| Formula | Space group | Method | Result |
|---|---|---|---|
| La4MgRu | F-43m | r²SCAN | dNN(La–Ru) 2.85 Å; shortest Mg–Mg bond length 3.14 Å; dNN(La–Mg) 3.50 Å |
| Cs8As2Te | Immm, No. 71 | r2SCAN+rVV10 | dNN(Cs–As) 3.66 Å; shortest Cs–Cs bond length 3.78 Å; dNN(Cs–Te) 3.82 Å |
| zirconium cobalt carbide Zr2Co6C | Fm-3m, No. 225 | r²SCAN | dNN(Co–C) 1.90 Å; dNN(Zr–Co) 2.64 Å |
| La2O2(O2) | Amm2, No. 38 | r²SCAN | shortest O–O bond length 1.49 Å; dNN(La–O) 2.37 Å |
| lanthanum actinium neptunium nitride LaAcNpN4 | I4mm, No. 107 | r²SCAN | dNN(Np–N) 2.12 Å; dNN(La–N) 2.40 Å; dNN(Ac–N) 2.47 Å |
| rubidium iridium tungsten oxide RbIrWO6 | Imma, No. 74 | r²SCAN | dNN(W–O) 1.89 Å; dNN(Ir–O) 1.92 Å; dNN(Rb–O) 3.03 Å |
| Zr-Ag-Al compound Zr2AgAl3 | R-3m, No. 166 | r²SCAN | dNN(Ag–Al) 2.64 Å; dNN(Zr–Al) 3.11 Å |
| scandium chromium tantalum oxide ScCrTaO6 | P42nm, No. 102 | r2SCAN+U | dNN(Cr–O) 1.91 Å; dNN(Ta–O) 1.97 Å; dNN(Sc–O) 2.06 Å |
| barium molybdenum oxide Ba2MoO5 | P1, No. 1 | r²SCAN | dNN(Mo–O) 1.75 Å; dNN(Ba–O) 2.40 Å |
| Yb3Rh3Ga8 | Immm | r²SCAN | dNN(Rh–Ga) 2.52 Å; dNN(Yb–Ga) 3.00 Å; dNN(Yb–Rh) 3.00 Å |
| BaCu3V2O8(OH)2 | P-1, No. 2 | r2SCAN+U | dNN(O–H) 1.01 Å; dNN(V–O) 1.67 Å; dNN(Cu–O) 1.90 Å; dNN(Ba–O) 2.72 Å |
| Rb2NpCl2F4 | C2/m | r2SCAN+rVV10 | dNN(Np–F) 2.14 Å; dNN(Np–Cl) 2.66 Å; dNN(Rb–F) 2.84 Å |
| LaIrSi2 | Cmcm | r²SCAN | dNN(Ir–Si) 2.37 Å; dNN(La–Si) 3.22 Å |
| hafnium palladium hydride Hf2PdH2 | I4/mmm, No. 139 | r²SCAN | dNN(Hf–H) 2.07 Å; dNN(Hf–Pd) 2.85 Å |
| VC10N2H8F3 | I222 | r2SCAN+rVV10 | dNN(H–C) 1.08 Å; dNN(N–C) 1.34 Å; shortest C–C bond length 1.38 Å; dNN(V–F) 1.86 Å |
| CdAt2 | R-3m, No. 166 | r2SCAN+rVV10 | dNN(Cd–At) 3.08 Å |
| cesium rubidium strontium iodide CsRbSrI4 | I4mm, No. 107 | r2SCAN+rVV10 | dNN(Sr–I) 3.15 Å; dNN(Rb–I) 3.60 Å; dNN(Cs–I) 3.67 Å |
| potassium silver manganese chloride K2AgMnCl5 | Cmc21, No. 36 | r2SCAN+U+rVV10 | dNN(Mn–Cl) 2.44 Å; dNN(Ag–Cl) 2.51 Å; dNN(K–Cl) 3.03 Å |
| KV4O10 | Cmcm | r2SCAN+U | dNN(V–O) 1.59 Å; dNN(K–O) 2.85 Å |
| Sr3Rh4Ga4 | I-43m | r²SCAN | dNN(Rh–Ga) 2.44 Å; dNN(Sr–Ga) 3.17 Å |
| hafnium titanium silicide HfTi2Si | Cmcm, No. 63 | r²SCAN | dNN(Ti–Si) 2.58 Å; dNN(Hf–Si) 2.74 Å |
| Ca-Mn-Pd compound Ca2MnPd9 | P4/mmm, No. 123 | r²SCAN | dNN(Mn–Pd) 2.73 Å; shortest Pd–Pd bond length 2.73 Å; dNN(Ca–Pd) 2.85 Å |
| Mg2RuIrSn4 | Amm2 | r²SCAN | dNN(Ir–Sn) 2.72 Å; dNN(Ru–Sn) 2.72 Å; dNN(Mg–Ru) 2.80 Å; dNN(Mg–Ir) 2.81 Å |
| C8H9BO5 | P-1 | r2SCAN+rVV10 | dNN(H–O) 0.97 Å; dNN(C–H) 1.08 Å; dNN(C–O) 1.24 Å; dNN(B–O) 1.35 Å; shortest C–C bond length 1.38 Å |
| manganese scandium sulfide Mn3Sc3S8 | C2/m, No. 12 | r²SCAN | dNN(Mn–S) 2.37 Å; dNN(Sc–S) 2.55 Å |
| Sc3GeN | Pm-3m | r²SCAN | dNN(Sc–N) 2.17 Å; dNN(Sc–Ge) 3.07 Å |
| RaReO4 | I41/a | r²SCAN | dNN(Re–O) 1.78 Å; dNN(Ra–O) 2.84 Å |
| niobium gallium antimonide NbGaSb | P4/nmm, No. 129 | r²SCAN | shortest Ga–Ga bond length 2.63 Å; dNN(Nb–Ga) 2.83 Å; dNN(Nb–Sb) 2.84 Å |
| Rb4Fe2O5 | C2/c | r2SCAN+U | dNN(Fe–O) 1.82 Å; dNN(Rb–O) 2.73 Å |
| cesium yttrium uranium selenide Cs2YUSe4 | P2/m, No. 10 | r2SCAN+rVV10 | dNN(Y–Se) 2.89 Å; dNN(U–Se) 2.96 Å; dNN(Cs–Se) 3.56 Å |
| yttrium iridium chloride Y6IrCl10 | P-1, No. 2 | r2SCAN+rVV10 | dNN(Y–Ir) 2.62 Å; dNN(Y–Cl) 2.66 Å |
| cesium calcium cadmium bromide Cs2CaCdBr6 | P-3m1, No. 164 | r2SCAN+rVV10 | dNN(Cd–Br) 2.78 Å; dNN(Ca–Br) 2.85 Å; dNN(Cs–Br) 3.84 Å |